| formula | symmetry | case | method | remark | result |
|---|---|---|---|---|---|
| Hf$_{2}$ZrTiN$_{4}$ | P4/mmm, No. 123 | Nb$_\text{Zr}$ center, 1 in 4 | r2SCAN+SOC | doubtful: it includes the strain energy of another functional's geometry | substitutional energy 1.39 eV |
| (0 1 0) Rh$_{5}$Sn surface | Cmmm, No. 65 | 17.4 Å film | r2SCAN+SOC | - | DOS within ~0.2 eV of E$_{F}$ 1.182 states/eV per atom |
| PdCu$_{2}$Se$_{4}$ | Imma, No. 74 | neutral Se$_\text{Pd}$ center, 28-atom cell | r²SCAN | - | DOS within ~0.4 eV of E$_{F}$ 0.600 states/eV per atom |
| LaNiO2 | P4/mmm | Pd substituting for Ni, 1 in 8 | HSE06 | - | DOS within ~0.4 eV of E$_{F}$ 0.048 states/eV per atom; net spin magnetic moment per cell 0.016 μ_B; maximum local spin moment 1.048 μ_B |